With vdW-DF2, we obtain for GaEt3 adsorbed on bare W(110) (molecular adsorption, coverage 0.88 nm⁻²) (remark: at best metastable, as a reacted form is lower in r2SCAN+rVV10) a shortest adsorbate–surface Ga–W distance of 2.89 Å.